{"formula": "AgAs₂In₃S₂", "sg": "P-4m2", "case": "Se at the As position (Se_As), 1/8 substitution", "xc": "PBEsol", "substitutional energy [eV]": -0.11}
{"formula": "WO3", "sg": "Pm-3m", "case": "Cd substituting for W, 1 in 8", "xc": "PBEsol", "substitutional energy [eV]": 11.98}
{"formula": "CaIn₆Sn", "sg": "P4/mmm", "case": "Mg at the In position (Mg_In) (site 1 of 2), 1/24 substitution", "xc": "r2SCAN", "substitutional energy [eV]": -0.02}
{"formula": "ordered W₀.₈Mo₀.₂S₂", "sg": "R3m", "case": "As at the S position (As_S) (site 5 of 10), 1/30 substitution", "xc": "PET-MAD-S 1.6+D3(BJ) (machine-learned potential)", "substitutional energy [eV]": 1.49}
{"formula": "Al₄BGaN₆", "sg": "P3", "case": "O at the N position (O_N) (site 1 of 4), 1/18 substitution", "xc": "PBEsol", "substitutional energy [eV]": -0.18}
{"formula": "Cu₃Ga₂Y", "sg": "Cmmm", "case": "Ag at the Cu position (Ag_Cu) (8-fold site), 1/18 substitution", "xc": "r2SCAN", "substitutional energy [eV]": 0.51}
{"formula": "AuMg₂Y", "sg": "F-43m", "case": "Sc at the Y position (Sc_Y), 1/8 substitution", "xc": "HSE06", "remark": "doubtful: it includes the strain energy of another functional's geometry", "substitutional energy [eV]": 0.19}
{"formula": "CuHf2Bi3", "sg": "P-4m2", "case": "Sb substituting for Bi (8-fold site), 1 in 12", "xc": "HSE06", "substitutional energy [eV]": -0.65}
{"formula": "CuInLa", "sg": "P31m", "case": "Mg at the In position (Mg_In), 1/9 substitution", "xc": "PET-MAD-S 1.6 (machine-learned potential)", "substitutional energy [eV]": 0.70}
{"formula": "CaPtPdGa2", "sg": "I-4m2", "case": "Al substituting for Ga, 1 in 10", "xc": "r2SCAN", "substitutional energy [eV]": -0.15}
{"formula": "As₄U₃", "sg": "I-43d", "case": "Hf at the U position (Hf_U), 1/12 substitution", "xc": "HSE06", "remark": "doubtful: it includes the strain energy of another functional's geometry", "substitutional energy [eV]": -0.52}
{"formula": "M-type GdTaO4", "sg": "C2/c", "case": "Nb substituting for Gd, 1 in 4", "xc": "r2SCAN", "substitutional energy [eV]": 5.14}
{"formula": "AlCuI₄", "sg": "I-4", "case": "Si at the Al position (Si_Al), 1/5 substitution", "xc": "r2SCAN", "substitutional energy [eV]": 2.86}
{"formula": "Mo₈TaTi₃", "sg": "Immm", "case": "Cr at the Mo position (Cr_Mo) (next to 9 Mo, 2 Ta and 3 Ti), 1/24 substitution", "xc": "HSE06", "substitutional energy [eV]": 1.47}
{"formula": "InScSe₂", "sg": "R3m", "case": "As at the Se position (As_Se) (site 1 of 2), 1/26 substitution", "xc": "PBEsol", "substitutional energy [eV]": 1.44}
{"formula": "TlSe-type In₀.₅Ga₀.₅Se", "case": "Cd at the Ga position (Cd_Ga), 1/8 substitution", "xc": "AM05", "remark": "doubtful: it includes the strain energy of another functional's geometry", "substitutional energy [eV]": 0.73}